F7 Fe1 Ga1 Li2 (#74); r2SCAN; net magnetic moment 0.00 μB per atom